Simulation summary

Compound, Symmetry, Functional, Result
tetragonal Ti4TaIr5, P4/mmm, r2SCAN, mean interband ε2 from 800 to 2500 nm 21
Sr2PdCu2, C2/c, r2SCAN, permittivity at 633 nm (ε1) -3.2; permittivity at 633 nm (ε2) 10